1. MnPd4Pt (space group C2/m), +2% biaxial strain in the (001) plane: r²SCAN DOS near EF (about ±0.4 eV) 0.983 states/eV per atom, maximum local spin moment 4.161 Bohr magnetons
2. PbSi4C7 (space group Amm2): LDA (remark: doubtful) DOS near EF (about ±0.4 eV) 0.305 states/eV per atom